DFT results

compound & functional & electron barrier from the first layer into the second [eV] & hole barrier from the first layer into the second [eV] & calculated first layer's gap [eV] & calculated second layer's gap [eV] \\
\hline
CdTe$_{0.875}$S$_{0.125}$/CdTe$_{0.8125}$Se$_{0.1875}$ heterojunction on CdTe(110) & HSE06+SOC & 0.00249 & 0.0314 & 1.06 & 1.09 \\
GaAs/Ga$_{0.0625}$Al$_{0.9375}$As heterojunction on GaAs(110) & HSE06+SOC & 0.117 & 0.543 & 1.30 & 1.96 \\